Calculated properties

trigonal In6AsSb5 (P3m1), neutral In vacancy (V_In) (site 1 of 6), 36-atom cell by r²SCAN → avg. 1NN radial relaxation around the defect (+ outward, − inward) -0.369 Å, largest host-atom relaxation distance 0.431 Å
hexagonal TiReSi (P-62m), neutral Ti vacancy (V_Ti), 27-atom cell by r²SCAN → avg. 1NN radial relaxation around the defect (+ outward, − inward) -0.041 Å, largest host-atom relaxation distance 0.150 Å
BC2N (Pmm2), neutral B vacancy, 32-atom cell by GGA-PBEsol → avg. 1NN radial relaxation around the defect (+ outward, − inward) 0.042 Å, largest host-atom relaxation distance 0.110 Å
InGa2P3 (P63mc), neutral Ga-on-P antisite (next to 4 Ga), 36-atom cell by r²SCAN → avg. 1NN radial relaxation around the defect (+ outward, − inward) 0.068 Å, largest host-atom relaxation distance 0.079 Å
cubic Cu3N, neutral N vacancy (V_N), 32-atom cell by GGA-PBEsol → avg. 1NN radial relaxation around the defect (+ outward, − inward) -0.107 Å, largest host-atom relaxation distance 0.107 Å
Hf2ZrTiO8 (I-4), neutral Hf-on-Ti antisite, 48-atom cell by r²SCAN → avg. 1NN radial relaxation around the defect (+ outward, − inward) 0.135 Å, largest host-atom relaxation distance 0.136 Å
rutile TiO2, neutral Ti vacancy (V_Ti), 48-atom cell by GGA-PBE → avg. 1NN radial relaxation around the defect (+ outward, − inward) 0.199 Å, largest host-atom relaxation distance 0.436 Å
trigonal TaSi3C4 (P3m1), neutral C vacancy (V_C) (site 1 of 4), 32-atom cell by GGA-PBEsol → avg. 1NN radial relaxation around the defect (+ outward, − inward) -0.176 Å, largest host-atom relaxation distance 0.204 Å
tetragonal GeO2 (P4_32_12), neutral O vacancy (V_O), 24-atom cell by GGA-PBE → avg. 1NN radial relaxation around the defect (+ outward, − inward) -0.280 Å, largest host-atom relaxation distance 0.380 Å
orthorhombic Al3PAs2 (C222), neutral Al-on-As antisite (Al_As) (site 1 of 3), 24-atom cell by GGA-PBE → avg. 1NN radial relaxation around the defect (+ outward, − inward) 0.097 Å, largest host-atom relaxation distance 0.115 Å
cubic ordered AuAl1.25Ga0.75 (P-43m), neutral Ga-on-Au antisite (Ga_Au), 24-atom cell by GGA-PBE → avg. 1NN radial relaxation around the defect (+ outward, − inward) 0.034 Å, largest host-atom relaxation distance 0.088 Å
NiFe (P-6m2), neutral Fe vacancy, 36-atom cell by GGA-PBEsol → avg. 1NN radial relaxation around the defect (+ outward, − inward) -0.027 Å, largest host-atom relaxation distance 0.035 Å
Cd3Zn3S5Se (P3m1), neutral Cd vacancy (site 1 of 3), 36-atom cell by GGA-PBEsol → avg. 1NN radial relaxation around the defect (+ outward, − inward) -0.194 Å, largest host-atom relaxation distance 0.228 Å
hexagonal MoNbTe4 (P-6m2), neutral Te vacancy (V_Te) (next to 3 Nb), 24-atom cell by rev-vdW-DF2 → avg. 1NN radial relaxation around the defect (+ outward, − inward) 0.254 Å, largest host-atom relaxation distance 0.428 Å
trigonal ordered InAs0.5Sb0.5 (P3m1), neutral Sb-on-As antisite (Sb_As), 36-atom cell by GGA-PBE → avg. 1NN radial relaxation around the defect (+ outward, − inward) 0.132 Å, largest host-atom relaxation distance 0.143 Å
monoclinic ordered Ge1.5Si1.5N4 (Pm), neutral Ge vacancy (V_Ge) (site 1 of 3), 28-atom cell by GGA-PBEsol → avg. 1NN radial relaxation around the defect (+ outward, − inward) 0.085 Å, largest host-atom relaxation distance 0.138 Å
trigonal Hf3S5Se (P3m1), neutral Se vacancy (V_Se), 36-atom cell by PBE+D3(BJ) → avg. 1NN radial relaxation around the defect (+ outward, − inward) 0.045 Å, largest host-atom relaxation distance 0.046 Å
cubic Ge3N4 (I-43d), neutral Ge vacancy (V_Ge), 28-atom cell by GGA-PBEsol → avg. 1NN radial relaxation around the defect (+ outward, − inward) 0.013 Å, largest host-atom relaxation distance 0.104 Å
trigonal CdZn2Te3 (P3m1), neutral Cd-on-Zn antisite (Cd_Zn) (site 1 of 2), 24-atom cell by r²SCAN → avg. 1NN radial relaxation around the defect (+ outward, − inward) 0.130 Å, largest host-atom relaxation distance 0.183 Å
Zr2Ta5C7 (C2/m), neutral Zr vacancy, 28-atom cell by GGA-PBEsol → avg. 1NN radial relaxation around the defect (+ outward, − inward) 0.015 Å, largest host-atom relaxation distance 0.125 Å
trigonal Pt3TeSe5 (P3m1), neutral Se vacancy (V_Se) (site 5 of 5), 36-atom cell by PBE+D3(BJ) → avg. 1NN radial relaxation around the defect (+ outward, − inward) 0.024 Å, largest host-atom relaxation distance 0.123 Å
rhombohedral ZrSi5C6 (R3), neutral C vacancy (V_C) (site 4 of 4), 24-atom cell by GGA-PBE → avg. 1NN radial relaxation around the defect (+ outward, − inward) 0.210 Å, largest host-atom relaxation distance 0.281 Å
monoclinic ordered Si0.5Ge0.375Sn0.125 (Pm), neutral Ge vacancy (V_Ge) (site 1 of 3), under +0.75% of biaxial strain in the (100) plane (on the ordered crystal's own axes), 32-atom cell by GGA-PBE → avg. 1NN radial relaxation around the defect (+ outward, − inward) -0.480 Å, largest host-atom relaxation distance 2.035 Å
Sr2ZrRuO6 (I4/m), neutral O vacancy (4-fold site), 30-atom cell by GGA-PBEsol → avg. 1NN radial relaxation around the defect (+ outward, − inward) 0.013 Å, largest host-atom relaxation distance 0.203 Å